compound & space group & case & functional & remark & result \\
\hline
Ag$_{2}$HgSiSeTe$_{3}$ & Cm & - & HISS & - & calculated smallest valence-to-conduction band gap at the same k-point 1.154 eV; direction-averaged hole mass m$_{h}$ (harmonic mean) 0.247 m₀ \\
Cu2HfP2 & P-3m1 & (10-11) surface, 8.6 Å film & r2SCAN & - & electron work function 5.3 eV \\
SrPO3F & P21/c & neutral O vacancy (site 2 of 3), 24-atom cell & DD-RSH-CAM & - & calculated largest gap near E$_{F}$ 8.495 eV; calculated energy separation between the highest filled and lowest empty states 8.495 eV \\
LaPd6Si4 & P-6m2 & Ge substituting for Si (9-fold site), 1 in 12 & BEEF-vdW & - & density of states within about 0.4 eV of the Fermi energy 0.458 states/eV per atom \\
Ta$_{2}$Nb$_{2}$Mn (110) surface & I4/mmm & slab thickness = 8.9 Å & r2SCAN+rVV10 & - & surface energy σ 2.8 J/m^2 \\
(0001) ThCs2I6 surface & P-3m1, #164 & 20.5 Å thick film & HISS & - & calculated smallest valence-to-conduction band gap at the same k-point 4.407 eV \\
MgZrPd$_{2}$ (110) surface & P4/mmm & slab thickness = 4.5 Å & mBEEF & doubtful & electron work function 3.8 eV \\
ScIrAl$_{2}$ (001) surface & Cmcm & slab thickness = 3.5 Å & PBEsol & - & surface energy σ 1.9 J/m^2 \\
Ti3In & Pm-3m & (111) surface, 4.7 Å film & PBEsol+DMFT & - & largest long-lived d-shell local moment in the paramagnetic state 0.415 μ_B; maximum instantaneous local moment of a d shell 1.728 μ_B; quasiparticle mass enhancement 1.328 \\
BaSc$_{4}$Al$_{5}$ (110) surface & P4/mmm & slab thickness = 9.8 Å & r2SCAN & - & density of states within about 0.2 eV of the Fermi energy 0.636 states/eV per atom \\
PbVO3Cl & Pnma & neutral O vacancy (2-fold site), 48-atom cell, from the pure elements & r2SCAN & - & E$_{form}$ 2.8 eV \\
Mo2SeTe3 & Cm & sheet, 3 layers & rSCAN & doubtful & IP 5.4 eV \\
cubic antiperovskite Sr$_{3}$NSb & - & - & r2SCAN & - & volume 28 Å³ per atom \\
Cs$_{2}$PuO$_{2}$Cl$_{4}$ & C2/m & - & vdW-DF2 & - & largest on-site spin moment 2.175 μ_B \\
RaIrPtSe$_{5}$O & P1 & - & PBEsol & doubtful: the cell and its end members may not have kept one structure & enthalpy of mixing ΔH$_{mix}$ from the P312 end members RaIrPtO$_{6}$ and RaIrPtSe$_{6}$ -40.91 meV atom⁻¹ \\
YInAl6N8 & Pm & neutral N vacancy (site 2 of 8), 32-atom cell, from the pure elements & SevenNet-0+D3(BJ) (machine-learned potential) & - & E$_{form}$ 5.6 eV \\